Simulation summary

With HSE06, we obtain for the point defect B_i[0] in hexagonal Co6BSi2 in P-62m (27-site supercell, all Δμ = 0 relative to the elemental phases) (remark: doubtful: it includes the strain energy of another functional's geometry) a defect formation enthalpy ΔH_f of 1.79 eV.
Calculations on the point defect Zr_i[0] in trigonal ZrVAt6 in P-31m (24-site supercell, all Δμ = 0 relative to the elemental phases) with r2SCAN+rVV10 (remark: doubtful: it includes the strain energy of another functional's geometry) yield a defect formation enthalpy ΔH_f of 0.81 eV.
Calculations on the point defect V_K[0] (6-fold site) in trigonal ordered K1.5Na0.5PO3F in P-3m1 (28-site supercell, all Δμ = 0 relative to the elemental phases) with vdW-DF-cx (remark: doubtful: it includes the strain energy of another functional's geometry) yield a defect formation enthalpy ΔH_f of 5.73 eV.
Calculations on a neutral Ga-on-Sb antisite (site 1 of 3) in In5GaSb6 in P1 (36-atom cell, from the pure elements) with r²SCAN (remark: doubtful) yield a defect formation enthalpy ΔH_f of 1.38 eV.